Computed values

ordered CaAlSi0.5Ge0.5O4F [C2] / SevenNet-l3i5 (machine-learned potential) / V/N 11 Å³/atom